compound; system; method; net atomic charge of palladium in the Hirshfeld scheme [e]; sum of Hirshfeld atomic charges over the C5H5 ligand [e]; Hirshfeld (stockholder) charge of the terminal H directly attached to the central Pd [e]; Hirshfeld Nα − Nβ for the Pd atom; Hirshfeld α − β electron population of the cyclopentadienyl ligand; Hirshfeld ρs of the terminal H at the central Pd
gaseous PdCpH⁻; doublet, anion of: (cyclopentadienyl)hydridopalladium; ωB97X-D3(BJ); 0.24; -0.90; -0.34; 0.78; 0.14; 0.09